Computed values

When tetragonal Sc₃Ir₂Zn [P4/mmm] is calculated with r²SCAN, the resistivity from phonons at 300 K (in the basal plane) is 16.17 μΩ cm, the resistivity from phonons at 300 K (along c) is 9.214 μΩ cm, the electron-phonon coupling constant λ is 0.192 and the electrons' mean free path at 300 K is 22.44 nm.